With rVV10, we obtain for trigonal ZrTaSeTe₃ [P3m1] a density of states N(E) averaged over approximately EF ± 0.2 eV of 0.544 states/eV per atom.